First-principles data

Task: estimate the DFT (r2SCAN) result for a sheet of TiSeS (remark: doubtful: it includes the strain energy of another functional's geometry).
Answer: E_mix (reference: TiS₂ and TiSe₂ sheets of the same type) -4.164 meV/atom

Task: estimate the SevenNet-0 (machine-learned potential) result for a sheet of Ti2Se3S (remark: doubtful: the cell and its end members may not have kept one structure).
Answer: E_mix (reference: TiS₂ and TiSe₂ sheets of the same type) -5.900 meV/atom